At the DFT (r2SCAN) level, KHgPdF6 (space group C2) shows a magnetisation of 0.073 T.
According to r²SCAN+U, Ni$_2$Mn$_3$Cr(PO$_4$)$_6$ (space group P1) has a magnetisation of 0.028 T.
According to DFT (r2SCAN), CoNiPd$_{14}$ (space group Amm2) has a magnetisation of 0.41 T and a spin polarisation at Fermi level of -74 %.
According to DFT (r2SCAN), V$_4$Ru$_5$Ge (space group P4/mmm) has a magnetisation of 0.29 T and a spin polarisation at Fermi level of 71 %.
According to DFT (r2SCAN), Sr$_2$ScO$_4$ (space group I4/mmm) has a magnetisation of 0.11 T and a spin polarisation at Fermi level of -100 %.
According to DFT (r2SCAN), TaNiRhGa (space group I$\bar{4}$m2) has a magnetisation of 0.21 T and a spin polarisation at Fermi level of -15 %.
According to r²SCAN+U, K$_3$Mg$_2$PuCl$_9$ (space group P$\bar{3}$m1) has a magnetisation of 0.17 T.
According to DFT (r2SCAN), CuGaRhO4 (space group Imma) has a magnetisation of 0.16 T and a spin polarisation at Fermi level of -100 %.
At the DFT (r2SCAN) level, Gd$_3$Ni$_8$Al (space group P6$_3$/mmc) shows a magnetisation of 1.38 T and a spin polarisation at Fermi level of 47 %.
At the DFT (r2SCAN) level, Mn2Ru (space group Cmcm) shows a magnetisation of 0.026 T and a spin polarisation at Fermi level of 14 %.
At the r²SCAN+U+rVV10 level, K$_3$Cr$_2$Cl$_7$ (space group I4/mmm) shows a magnetisation of 0.31 T and a spin polarisation at Fermi level of 100 %.
According to DFT (r2SCAN), ZrTiCoPd (space group P4mm) has a magnetisation of 0.15 T and a spin polarisation at Fermi level of 27 %.
According to DFT (r2SCAN), CeCd11 (space group Pm-3m) has a magnetisation of 0.047 T and a spin polarisation at Fermi level of 4 %.
According to r²SCAN+rVV10, CrNb$_3$Te$_6$ (space group P6$_3$22) has a magnetisation of 0.15 T and a spin polarisation at Fermi level of 81 %.
At the DFT (r2SCAN) level, Fe$_2$NiB$_2$ (space group P4/mbm) shows a magnetisation of 1.34 T and a spin polarisation at Fermi level of -25 %.
According to DFT (r2SCAN), Ta$_3$Cr$_2$Ru (space group P4/mmm) has a magnetisation of 0.11 T and a spin polarisation at Fermi level of -45 %.